crystal, space group, case, theory, remark, result, measured
Mo2Co, "I4/mcm, tetragonal", on the lattice of Ta2Co, DFT (PBEsol), -, (ρλ)_c 8.296 10⁻¹⁶ Ω m², -
tiemannite (mercury selenide), -, "+2% biaxial strain in the (110) plane, other dimensions held", DFT (r2SCAN), -, calculated electronic band gap 0.0 eV, unstrained HgSe (F-43m): band gap = 0.0 eV (zero-gap material)
Y2Rh4AlGa3, Amm2, -, DFT (PBEsol), -, average volume per atom 17 A^3/atom, -
Zr3GeO8, "C2/m, monoclinic", -, DFT (r2SCAN), without LO-TO splitting, highest phonon wavenumber at q = 0 (without LO–TO splitting) 788 cm-1, -
Pt3Zn5, "Cmmm, orthorhombic", -, hybrid DFT (HSE06), -, DOS within ~0.2 eV of EF 0.200 states/eV per atom, -
PtPb2, Fm-3m, -, DFT (r2SCAN), -, formation energy -0.2 eV atom⁻¹, -
CaCuGe, "P6_3/mmc, hexagonal", -, DFT (PBEsol), -, "DOS within ~0.2 eV of EF 0.721 states/eV per atom; direction-averaged Drude plasma frequency 5.096 eV; bare in-plane plasma frequency ωp,ab 4.923 eV; ħω_p,c 5.425 eV; ⟨ρλ⟩ (orientational average) 10.15 10⁻¹⁶ Ω m²; in-plane ρλ product 11.99 10⁻¹⁶ Ω m²", -
Zr6GaZn, "P-6m2, hexagonal", -, DFT (PBEsol), -, C33 173.8 GPa; C44 46.94 GPa; Poisson's ratio (Hill) 0.330; vL (polycrystal) 4.728 km s⁻¹; S-wave velocity of the polycrystalline material 2.380 km s⁻¹; Debye temperature ΘD from the average sound velocity 293.3 K, -
Al2PAsO8, "Cmmm, orthorhombic", on the lattice of Al2PSbO8, DFT (r2SCAN), -, "lowest optical-branch frequency at the BZ center (negative for an imaginary mode) 204.4 cm-1; relative permittivity εr (electronic contribution, averaged over directions) 3.775; mean long-wavelength refractive index 1.943", -
BaTiNb2O8, "P-3m1, trigonal", -1.5% uniaxial strain along [11-20], DFT (r2SCAN), -, "relative permittivity εr (electronic contribution, averaged over directions) 3.889; mean long-wavelength refractive index 1.972", -
Hf2Mn3Fe, "R-3m, rhombohedral", +1% uniaxial strain along [0001], SevenNet-l3i5 (machine-learned potential), without LO-TO splitting, highest phonon wavenumber at q = 0 (without LO–TO splitting) 269 cm-1, -
NaInS2, R3m, -, PET-MAD-S 1.6 (machine-learned potential), -, G_Hill 23.11 GPa; modulus of elasticity (Hill average) 60.31 GPa; C11 103.5 GPa; C12 41.35 GPa; C13 20.12 GPa; C33 96.22 GPa, -